Crystal, Symmetry, System, Functional, Magnetic moment [μB/atom]
cubic Ba₂HfRuO₆, Fm3̄m, uniaxial strain ∥ [001]: +0.75%, PBEsol, 0.2
tetragonal Sr₂RuSnO₆, I4/m, 10 GPa, PBE, 0.2